DFT results

Compound, Symmetry, Case, Theory, Remark, Result
Rb2CP2, C2/m, -, r²SCAN, -, volume per atom 33 Å³ per atom
YNbO4, Cmmm, -, SevenNet-l3i5+D3(BJ) (machine-learned potential), -, K_0 174 GPa
LaCN2Br, P2_1/m, -, r²SCAN, -, average ε_∞ 4.717; isotropically averaged refractive index n(λ → ∞) 2.172
Sr2AgZn, Amm2, -, LDA, -, formation enthalpy -0.2 eV/atom
Rb2AgAuTe2, P-6m2, -, GGA-PBEsol, -, volume per atom 33 Å³ per atom
ε1-Cu3Ge, Pmmn, +3% equibiaxial strain in (010), HSE, -, computed band gap 0.0 eV
CaAlF6, Fm-3m, +0.75% [111] uniaxial strain, HSE, without LO-TO splitting, highest optical phonon frequency at Γ 586 cm^-1
Cs2BaZn2Se3S, Cm, -, GGA-PBEsol, doubtful, hole eff. mass (directional harmonic avg.) 0.714 m_e
RbNa2Sc3Se6, Cm, -, GGA-PBEsol, without LO-TO splitting, highest optical phonon frequency at Γ 284 cm^-1
Nb2W, I4/mmm, -, r²SCAN, -, ρ_0λ within the basal plane 5.225 10⁻¹⁶ Ω m²; ρλ figure of merit for c-axis transport 7.662 10⁻¹⁶ Ω m²
Sr2CdO3, Imm2, -, SevenNet-l3i5 (machine-learned potential), -, K_0 72 GPa
Co2AgAl, P3m1, -, r²SCAN, -, D(E) averaged from about 0.2 eV below to about 0.2 eV above E_F 0.436 states/eV per atom; average Fermi velocity 4.274 10⁵ m/s; spin polarization ratio near the Fermi energy -35.41 %; highest spin magnetic moment among all atomic sites 2.080 μB
Sr2AuO2Br, R-3m, -, HSE, -, computed band gap 3.8 eV
Rb4PdPtSe4, C2/m, -, r²SCAN, -, average distance from Pd to its 4 nearest neighbors 2.503 Å; average distance from Pt to its 4 nearest neighbors 2.500 Å
Hg3Al3Sb3SO2, Cm, -, HSEsol, -, volume per atom 26 Å³ per atom
Hf3Rh6Zn2Ga, Immm, -, vdW-DF-C09, doubtful: it includes the strain energy of another functional's geometry, formation enthalpy -0.9 eV/atom